{"compound": "bare W(110)", "system": "reaction CCTBA → CO* + C11H10Co2O5* (dissociative adsorption), 1.13 nm² cell", "method": "r²SCAN+rVV10", "remark": "the saddle may be that of another motion", "q_B(reacting Co, TS) [e]": 0.39, "q_B(reacting C, TS) [e]": 0.03}
{"compound": "clean Ta(110)", "system": "reaction Co(C5H5)(CO)* → Co(C5H5)* + CO* (further dissociation; following CoCp(CO)2 → Co(C5H5)(CO)* + CO*; the grafted Co is bonded to four Ta of the surface), cell cross-section 1.23 nm² parallel to the surface", "method": "r²SCAN+rVV10", "remark": "a structure isn't fully relaxed; the saddle may be that of another motion", "q_B(reacting Co, TS) [e]": -0.27, "q_B(reacting C, TS) [e]": -0.41}